## MoSSe, atomically thin sheet, uniaxial strain ε<sub>xx</sub> = +1.2%, x ∥ shortest lattice vector
DFT-HSE06 results
remark: doubtful
ionization energy: 5.7 eV

## Sn<sub>2</sub>S<sub>3</sub>Se, atomically thin sheet
DFT-HSE06 results
remark: doubtful
ionization energy: 7.0 eV

## MoTe<sub>2</sub>, atomically thin sheet
DFT-PBE results
ionization energy: 4.8 eV

## VS2, sheet
BLYP results
ionization energy: 5.7 eV